First-principles data

Crystal & Space group & System & Functional & Result \\
\hline
BaDy$_2$PdO$_5$ & No. 127 & (100) slab, top layer Dy, then 2 O & r2SCAN & outward relaxation of surface Dy atoms relative to the slab center -0.28 Å \\
Ba$_2$La$_2$CoTe$_2$O$_{12}$ & No. 148 & (01-15) slab, top layer LaO$_2$, then Ba & r2SCAN+U & outward relaxation of surface O atoms relative to the slab center 0.02 Å; outward relaxation of surface La atoms relative to the slab center -0.20 Å \\
Pd$_5$GaAs & No. 123 & (100) slab, top layer half a plane of Pd$_2$Ga, then Pd$_3$As & r2SCAN & outward relaxation of surface Pd atoms relative to the slab center -0.12 Å; outward relaxation of surface Ga atoms relative to the slab center -0.28 Å \\
CuAuAl4 & P4/mmm & (001) surface, ending in half a plane of Au over 2 Al & r2SCAN & outward relaxation of surface Au atoms relative to the slab center -0.37 Å \\
Ni$_3$Pb$_2$S$_2$ & No. 166 & (01-12) slab, top layer half a plane of NiPb$_2$, then S & r2SCAN & outward relaxation of surface Ni atoms relative to the slab center -0.35 Å; outward relaxation of surface Pb atoms relative to the slab center -0.21 Å \\
SrNi2Sn2 & P4/nmm & (101) surface, ending in half a plane of Sr over NiSn & r2SCAN & outward relaxation of surface Sr atoms relative to the slab center -0.18 Å \\
La4MnOS6 & P63mc & (11-20) surface, ending in S over LaS and La2MnOS2 & r2SCAN & outward relaxation of surface S atoms relative to the slab center -0.29 Å \\
SrCrF$_4$ & No. 140 & (001) slab, top layer half a plane of Cr, then 2 F & r2SCAN+U & outward relaxation of surface Cr atoms relative to the slab center -0.92 Å \\
Ca$_5$Pd$_2$Au & No. 140 & (101) slab, top layer half a plane of Ca, then Ca and Pd & r2SCAN & outward relaxation of surface Ca atoms relative to the slab center 0.01 Å \\
Rh2TeO6 & P42/mnm & (001) surface, ending in half a plane of TeO2 over RhO2 & r2SCAN & outward relaxation of surface Te atoms relative to the slab center -0.04 Å; outward relaxation of surface O atoms relative to the slab center -0.12 Å \\
LaTa$_3$O$_9$ & No. 62 & (010) slab, top layer half a plane of LaO$_3$, then 2 O & r2SCAN & outward relaxation of surface La atoms relative to the slab center -0.10 Å \\
PbZr3O7 & P21/m & (100) surface, ending in O over ZrO & r2SCAN & outward relaxation of surface O atoms relative to the slab center 0.28 Å \\
Ge$_2$MoO$_6$ & No. 15 & (110) slab, top layer Ge, then 3 O & r2SCAN+U & outward relaxation of surface Ge atoms relative to the slab center 0.34 Å \\
Mo2SbS2 & P21/m & (10-1) surface, ending in Sb over S & r2SCAN & outward relaxation of surface Sb atoms relative to the slab center 0.14 Å \\
Ag$_3$Rh(PO$_4$)$_2$ & No. 12 & (001) slab, top layer half a plane of Ag, then O & r2SCAN & outward relaxation of surface Ag atoms relative to the slab center -0.35 Å \\
LiTbSe$_2$ & No. 166 & (10-14) slab, top layer LiTbSe$_2$, then LiTbSe$_2$ & r2SCAN & outward relaxation of surface Se atoms relative to the slab center 0.05 Å; outward relaxation of surface Tb atoms relative to the slab center -0.16 Å; outward relaxation of surface Li atoms relative to the slab center -0.18 Å \\
Y$_4$CrOS$_6$ & No. 31 & (010) slab, top layer 2 S, then Y and YO & r2SCAN & outward relaxation of surface S atoms relative to the slab center -0.05 Å \\
CaZn$_2$Sb$_2$ & No. 164 & (10-12) slab, top layer half a plane of Ca, then Zn & r2SCAN+rVV10 & outward relaxation of surface Ca atoms relative to the slab center -0.26 Å \\
marcasite-type nickel diselenide & - & (110) slab, top layer Se, then Se and 2 Ni & r2SCAN & outward relaxation of surface Se atoms relative to the slab center -0.22 Å \\
SrCaSe$_2$ & No. 166 & (10-17) slab, top layer half a plane of Ca, then Se & r2SCAN+rVV10 & outward relaxation of surface Ca atoms relative to the slab center -0.23 Å \\
ScNb$_2$Al$_4$ & No. 139 & (101) slab, top layer 2 Al, then Nb & r2SCAN & outward relaxation of surface Al atoms relative to the slab center -0.10 Å \\
Fe$_5$Si & No. 164 & (01-12) slab, top layer Fe$_5$Si, then Fe$_5$Si & r2SCAN & outward relaxation of surface Si atoms relative to the slab center -0.04 Å \\
Sr$_2$Cu$_2$S$_3$ & No. 12 & (20-1) slab, top layer Cu, then S & r2SCAN & outward relaxation of surface Cu atoms relative to the slab center -0.55 Å \\
C6H8Ag2N4O6S & P-1 & (11-1) surface, ending in H (out of AgCHO) over HO (out of HO2), half a plane of H, CNO, half a plane of H, O (out of HO2), AgH, CH2N2SO, C, AgCO (out of AgCHO) and H & r2SCAN+rVV10 & outward relaxation of surface H atoms relative to the slab center -0.37 Å \\